{"formula": "TiSiC2", "sg": "P63mc", "case": "(10-10) surface, 8.3 Å film", "xc": "GGA-PBE", "ionisation energy [eV]": 3.26}
{"formula": "Na6SnWO8", "sg": "P2", "xc": "GGA-PBEsol", "lattice constant a [Å]": 5.451, "lattice parameter b [Å]": 6.601, "cell parameter along the c axis [Å]": 5.783}
{"formula": "GaInNSb", "sg": "P3m1, #156", "case": "(11-20) facet, 7.7 Å slab", "xc": "GGA-PBEsol", "computed direct band gap [eV]": 0.352}
{"formula": "GaCuBaP2", "sg": "I-4m2, #119", "case": "Cd_Ga center, 1 in every 5 substituted", "xc": "MACE-MPA-0 (machine-learned potential)", "ΔE_sub [eV]": 0.21}